Compound & Symmetry & System & Method & Remark & Hole effective mass (harmonic mean over directions) [m₀] \\
\hline
rock-salt lithium chloride & Fm$\bar{3}$m, no. 225 & +2.4% (110) biaxial strain, out-of-plane dimension fixed & DFT-PBEsol & doubtful & 1.129 \\
Sc$_5$B$_2$N$_7$ & R3m, no. 160 & - & DFT-r2SCAN & - & 4.820 \\